DFT results

Task: estimate the HSEsol result for thallium bismuth disulfide (space group R-3m, no. 166).
Answer: calculated minimum direct band gap 0.69 eV, mass density 7.56 g/cm^3 and decomposition energy ΔE<sub>d</sub> (compound minus competing phases) -16 meV atom⁻¹
Experiment gives it a band gap of 0.4 eV.

Q: What does DFT (r2SCAN) give for the (013) surface plane of Ir2 Rh1 (space group Immm, no. 71)?
A: The surface energy γ is 2.47 J m⁻².

Task: estimate the r²SCAN+rVV10 result for Sr3IrO6 (space group P21/c).
Answer: mean atomic volume 14.5 A^3/atom

Task: estimate the DFT (r2SCAN) result for Pt5Cu (space group C2/m).
Answer: modulus of rigidity (G) 71 GPa and modulus of elasticity 195 GPa

Q: What does DFT (r2SCAN) give for the (112) surface of YUPd6 (space group P4/mmm)?
A: The electron work function is 4.04 eV.

Task: estimate the DFT (r2SCAN) result for VReO4 (space group C2/m).
Answer: modulus of rigidity (G) 126 GPa and modulus of elasticity 325 GPa

Q: What does the study of a defect in DD-RSH-CAM (with r²SCAN's lattice and size correction) give for a F interstitial in Ba7 O24 Sr1 Ti8 (space group I4mm, no. 107)?
A: The donor ionisation energy E<sub>C</sub> − E<sub>D</sub> calculated with DD-RSH-CAM is 1.47 eV, the DD-RSH-CAM acceptor ionisation energy of the defect, measured from the valence band edge is 2.91 eV and the deepest defect level from the nearest band edge (DD-RSH-CAM) is 1.47 eV.

Q: What does hybrid DFT (HSE06) give for Y4Al2O9 (space group P21/c)?
A: The calculated minimum direct band gap is 6.12 eV and the calculated SOC-corrected band gap is 6.07 eV.